{"compound": "WPtGe", "space_group": "Pnma", "method": "PET-MAD-S 1.6 (machine-learned potential)", "VRH shear modulus G [GPa]": 51.36, "Young's modulus (Voigt–Reuss–Hill average) [GPa]": 143.4, "Poisson's ratio (Voigt–Reuss–Hill average)": 0.396, "speed of sound (longitudinal, polycrystalline) [km s⁻¹]": 4.255, "transverse wave speed c_T in a polycrystalline solid [km s⁻¹]": 1.763, "elastic Debye temperature θ_D [K]": 240.1}
{"compound": "In2Li2YCa", "space_group": "P-3m1", "method": "PET-OMat-S (machine-learned potential)", "VRH shear modulus G [GPa]": 17.92, "Young's modulus (Voigt–Reuss–Hill average) [GPa]": 45.12, "elastic tensor component C11 [GPa]": 67.12, "elastic tensor component C12 [GPa]": 21.87, "elastic tensor component C13 [GPa]": 16.78, "elastic tensor component C33 [GPa]": 43.38}
{"compound": "MoNbB", "space_group": "Cmcm", "method": "PET-OMat-S (machine-learned potential)", "VRH shear modulus G [GPa]": 141.3, "Young's modulus (Voigt–Reuss–Hill average) [GPa]": 356.7, "Poisson's ratio (Voigt–Reuss–Hill average)": 0.263, "speed of sound (longitudinal, polycrystalline) [km s⁻¹]": 7.184, "transverse wave speed c_T in a polycrystalline solid [km s⁻¹]": 4.076, "elastic Debye temperature θ_D [K]": 573.9}
{"compound": "SiH4", "space_group": "I-43m", "method": "LDA", "VRH shear modulus G [GPa]": 3.49, "Young's modulus (Voigt–Reuss–Hill average) [GPa]": 9.17, "elastic tensor component C11 [GPa]": 8.64, "elastic tensor component C12 [GPa]": 7.96, "elastic tensor component C44 [GPa]": 10.07}